Computed values

B2 Fe2 Ta1 (Cmmm) was studied in r²SCAN+rVV10, where its mass density equals 10.37 g/cm^3, its energy above the convex hull of competing phases equals 121 meV atom⁻¹, its E_coh per atom equals 6.55 eV atom⁻¹ and its DOS(EF) equals 0.36 per eV per atom.